GaInNSb [R3m], -1% (0001) biaxial strain
functional: GGA-PBEsol
N(E) within ~0.2 eV of EF: 0.240 states/eV per atom
average in-plane normal stress (+ tensile, − compressive): -1.419 GPa

MoN2V [R-3m], lattice fixed to that of TaMoN2
functional: rev-vdW-DF2
N(E) within ~0.2 eV of EF: 0.996 states/eV per atom
average Fermi velocity: 2.792 10⁵ m/s
spin polarisation near the Fermi level: 44.58 %
maximum local spin moment: 1.407 μ_B

ScTa [P4/mmm]
functional: GGA-PBE
N(E) within ~0.2 eV of EF: 1.287 states/eV per atom

antiperovskite Fe3NNi
functional: optB88-vdW
N(E) within ~0.2 eV of EF: 1.055 states/eV per atom
spin polarisation near the Fermi level: -49.94 %
maximum local spin moment: 2.327 μ_B

half-Heusler CuMgSb, +0.75% (001) biaxial strain
functional: AM05
N(E) within ~0.2 eV of EF: 0.144 states/eV per atom
energy difference ΔE with respect to the unstrained lattice: 0.885 meV per atom
average in-plane normal stress (+ tensile, − compressive): 0.896 GPa

N5NbTi4 [Immm]
functional: GGA-PBE
N(E) within ~0.2 eV of EF: 0.430 states/eV per atom

ZrTiN2 [R-3m], -3.6% biaxial strain in the (0001) plane, other dimensions held
functional: GGA-PBE
N(E) within ~0.2 eV of EF: 0.360 states/eV per atom
energy difference ΔE with respect to the unstrained lattice: 55.98 meV per atom
average in-plane normal stress (+ tensile, − compressive): -24.51 GPa

Ni4P4SrZr [C2/m], -0.5% (100) biaxial strain
functional: GGA-PBEsol
N(E) within ~0.2 eV of EF: 0.323 states/eV per atom
energy difference ΔE with respect to the unstrained lattice: 0.519 meV per atom
average in-plane normal stress (+ tensile, − compressive): -1.303 GPa

D019 Al3Y [P63/mmc], -3.6% (0001) biaxial strain, out-of-plane dimension fixed
functional: r²SCAN
N(E) within ~0.2 eV of EF: 0.366 states/eV per atom
average in-plane normal stress (+ tensile, − compressive): -7.323 GPa

FePt [Pm-3m]
functional: GGA-PBE
remark: not the ground state
N(E) within ~0.2 eV of EF: 1.309 states/eV per atom
average Fermi velocity: 3.258 10⁵ m/s
spin polarisation near the Fermi level: -80.07 %
maximum local spin moment: 2.930 μ_B
experiment: FePt (CuAuI type, P4/mmm): ordered moment = 2.8 μB (for Fe, 300 K, atomically ordered)

Al4CuRh [P4/mmm]
functional: MS2
N(E) within ~0.2 eV of EF: 0.449 states/eV per atom

ReS2Se2V [P3m1]
functional: LAK
N(E) within ~0.2 eV of EF: 0.746 states/eV per atom

Al2CoCu2Ti [Amm2]
functional: GGA-PBE
N(E) within ~0.2 eV of EF: 0.537 states/eV per atom

NbS6SbSr [P312], +1.5% [0001] uniaxial strain
functional: LDA
remark: doubtful
N(E) within ~0.2 eV of EF: 0.088 states/eV per atom

HfCd2 [Fd-3m]
functional: r²SCAN
N(E) within ~0.2 eV of EF: 1.116 states/eV per atom

CdSnTe2 [R-3m]
functional: GGA-PBE
N(E) within ~0.2 eV of EF: 0.265 states/eV per atom
average Fermi velocity: 6.143 10⁵ m/s

CuTa [R-3m], +2.25% (0001) biaxial strain
functional: WC
N(E) within ~0.2 eV of EF: 0.764 states/eV per atom
average Fermi velocity: 5.035 10⁵ m/s

ScZn2Ge2 [I4/mmm]
functional: r²SCAN
N(E) within ~0.2 eV of EF: 0.309 states/eV per atom

MoS [P63/mmc]
functional: optB88-vdW
N(E) within ~0.2 eV of EF: 1.014 states/eV per atom
average Fermi velocity: 4.105 10⁵ m/s

CNb2S MAX phase [P63/mmc]
functional: GGA-PBEsol
N(E) within ~0.2 eV of EF: 0.413 states/eV per atom

C54 Si2Ti [Fddd], +2% [010] uniaxial strain
functional: r²SCAN
N(E) within ~0.2 eV of EF: 0.344 states/eV per atom

AlCu [R-3m]
functional: GGA-PBEsol
N(E) within ~0.2 eV of EF: 0.332 states/eV per atom

In3Pt3Sn2 [Pmm2]
functional: revPBE
N(E) within ~0.2 eV of EF: 0.343 states/eV per atom

delta-H2Nb
functional: r²SCAN
N(E) within ~0.2 eV of EF: 0.318 states/eV per atom
average Fermi velocity: 5.661 10⁵ m/s